CuMgNaF6 (P312) was studied in HISS (remark: doubtful), where its hole effective mass mh* harmonically averaged over directions equals 7.231 m₀.